Simulation summary

We ran HSE06 on the (001) surface of NiV2O6 (space group C2/c) (5.3 Å film) and found that its average nearest-neighbor distance is 1.693 Å, its film thickness (nucleus to nucleus) is 6.982 Å and its minimum nearest-neighbour distance is 1.559 Å.

When the (11-20) surface of CuGePSe (space group R3m) (9.6 Å film) is calculated with r²SCAN, the average nearest-neighbor distance is 2.284 Å, the film thickness (nucleus to nucleus) is 8.467 Å and the minimum nearest-neighbour distance is 2.206 Å.

We ran PBEsol on a (100) film of Nb4SiBi2 (about 10 Å thick (on the ordered crystal's own axes), with V for the outermost Nb) and found that its average nearest-neighbor distance is 2.594 Å, its thickness between the outermost atoms is 8.834 Å and its substituent–host nearest-neighbor distance in the film is 2.405 Å.

When the (110) facet of cubic LiI (4.2 Å film) is calculated with HSE06, the average nearest-neighbor distance is 2.682 Å, the film thickness (nucleus to nucleus) is 2.440 Å and the minimum nearest-neighbour distance is 2.682 Å.

When the (010) surface of FeSb2 (space group Pnnm) (16.1 Å film) is calculated with PBEsol (remark: doubtful), the average nearest-neighbor distance is 2.502 Å, the film thickness (nucleus to nucleus) is 14.82 Å and the minimum nearest-neighbour distance is 2.426 Å.

We ran r²SCAN on the (10-10) facet of C1 Mg1 N2 (space group R-3m, no. 166) (5.6 Å film) and found that its average nearest-neighbor distance is 1.409 Å, its film thickness (nucleus to nucleus) is 6.786 Å and its minimum nearest-neighbour distance is 1.206 Å.

We ran HSE06 on the (11-20) surface of Rb2LiAlF6 (space group P-3m1) (8.8 Å film) and found that its average nearest-neighbor distance is 1.998 Å, its film thickness (nucleus to nucleus) is 8.323 Å and its minimum nearest-neighbour distance is 1.802 Å.

When the (010) facet of Sb1 Y2 (space group Pnma, no. 62) (8.6 Å film) is calculated with r²SCAN, the average nearest-neighbor distance is 3.087 Å, the film thickness (nucleus to nucleus) is 6.810 Å and the minimum nearest-neighbour distance is 3.022 Å.

When the (311) facet of Cu1 Sn2 (space group Fm-3m, no. 225) (9.6 Å film) is calculated with r²SCAN, the average nearest-neighbor distance is 2.673 Å, the film thickness (nucleus to nucleus) is 8.361 Å and the minimum nearest-neighbour distance is 2.550 Å.

When the (100) facet of Ag1 S2 Y1 (space group C2, no. 5) (6.6 Å film) is calculated with r²SCAN, the average nearest-neighbor distance is 2.490 Å, the film thickness (nucleus to nucleus) is 6.036 Å and the minimum nearest-neighbour distance is 2.445 Å.

When the (110) facet of C1 Cl1 O2 Pb1 (space group C2/m, no. 12) (8.3 Å film) is calculated with HSE06, the average nearest-neighbor distance is 1.768 Å, the film thickness (nucleus to nucleus) is 6.852 Å and the minimum nearest-neighbour distance is 1.242 Å.

When the (11-20) facet of Co2 Ni5 Pd1 (space group R3m, no. 160) (3.8 Å film) is calculated with PBEsol, the average nearest-neighbor distance is 2.330 Å, the film thickness (nucleus to nucleus) is 2.825 Å and the minimum nearest-neighbour distance is 2.218 Å.